Calculated properties

We ran DD-PBE0 on HSE06 geometries on Li on Zn's site next to a vacancy of Zn in wurtzite ZnO (P63mc) (charge -1, spin 1, about C1 symmetry, nucleus: Zn with 4 O at 1.90 to 2.02 Å, 3.92 Å from the atom with the most spin) (remark: the isotropic part lacks core polarization) and found that its isotropic ⁶⁷Zn hyperfine coupling a is -8.57 MHz and its axial ⁶⁷Zn hyperfine coupling b (A∥ = a + 2b) is -0.92 MHz.

We ran HSE06 on W on In's site next to Zn on Ga's site in InGaZnO4 (P2/m) (Ga and Zn ordered in rows, charge 0, spin 1, on the In site with 6 O at a mean 2.19 Å, about Cs symmetry, nucleus: Zn with 4 O at 1.93 to 2.05 Å, 3.56 Å from the atom with the most spin, mean of 2 alike) (remark: sensitive to the k-mesh; the isotropic part lacks core polarization) and found that its isotropic ⁶⁷Zn hyperfine coupling a is 2.68 MHz and its axial ⁶⁷Zn hyperfine coupling b (A∥ = a + 2b) is 0.18 MHz.

We ran DD-PBE0 on HSE06 geometries on Al on Ga's site next to Zn on Ga's site in beta-Ga2O3 (C2/m) (charge +1, spin 1, on the Ga site with 4 O at a mean 1.84 Å and the Ga site with 6 O at a mean 2.00 Å, about C1 symmetry, nucleus: Zn with 4 O at 1.85 to 2.02 Å, part of the defect, 2.02 Å from the atom with the most spin) (remark: the isotropic part lacks core polarization) and found that its isotropic ⁶⁷Zn hyperfine coupling a is -12.2 MHz and its axial ⁶⁷Zn hyperfine coupling b (A∥ = a + 2b) is 0.61 MHz.

We ran DD-PBE0 on HSE06 geometries on substitutional Zn on the Ti site (Zn_Ti) in rutile O2Ti (P42/mnm, #136) (charge -1, spin 1/2, about Cs symmetry, nucleus: Zn with 6 O at 2.05 to 2.11 Å, part of the defect, 2.11 Å from the atom with the most spin) (remark: this charge is never the stable one; the isotropic part lacks core polarization) and found that its isotropic ⁶⁷Zn hyperfine coupling a is -10.1 MHz and its axial ⁶⁷Zn hyperfine coupling b (A∥ = a + 2b) is -0.63 MHz.

When a defect pair of substitutional F on the O site and substitutional Zn on the Al site (F_O–Zn_Al) in corundum (Al2O3) (charge -1, spin 1/2, about C1 symmetry, nucleus: Zn with 3 O at 1.93 to 2.24 Å and 1 F at 2.06 Å, part of the defect and with the most spin) is calculated with PBEsol on HSE06 geometries (remark: this charge is never the stable one; the isotropic part lacks core polarization), the isotropic ⁶⁷Zn hyperfine coupling a is 455 MHz and the axial ⁶⁷Zn hyperfine coupling b (A∥ = a + 2b) is 5.97 MHz.

We ran HSE06 on a defect pair of substitutional C on the N site and substitutional Zn on the Al site (C_N–Zn_Al) in 2H-AlN (charge -1, spin 1/2, about C3v symmetry, nucleus: Zn with 3 N at 2.00 Å and 1 C at 2.12 Å, part of the defect, 2.12 Å from the atom with the most spin) (remark: the isotropic part lacks core polarization) and found that its isotropic ⁶⁷Zn hyperfine coupling a is 10.2 MHz and its axial ⁶⁷Zn hyperfine coupling b (A∥ = a + 2b) is 14.2 MHz.

We ran PBEsol on HSE06 geometries on Cd on Ga's site next to Zn on Ga's site in wurtzite GaN (P63mc) (charge -1, spin 1/2, about C1 symmetry, nucleus: Zn with 4 N at 2.00 to 2.02 Å, part of the defect, 2.01 Å from the atom with the most spin) (remark: the isotropic part lacks core polarization) and found that its isotropic ⁶⁷Zn hyperfine coupling a is -17.1 MHz and its axial ⁶⁷Zn hyperfine coupling b (A∥ = a + 2b) is -5.19 MHz.

We ran DD-PBE0 on HSE06 geometries on a defect pair of substitutional Mg on the In site and substitutional Zn on the In site (Mg_In–Zn_In) in bixbyite In2O3 (charge -1, spin 1/2, on the In site with 6 O at a mean 2.18 Å and the In site with 6 O at a mean 2.19 Å, about C1 symmetry, nucleus: Zn with 5 O at 2.01 to 2.24 Å, part of the defect, 2.67 Å from the atom with the most spin) (remark: this charge is never the stable one; the isotropic part lacks core polarization) and found that its isotropic ⁶⁷Zn hyperfine coupling a is -16.9 MHz and its axial ⁶⁷Zn hyperfine coupling b (A∥ = a + 2b) is 1.12 MHz.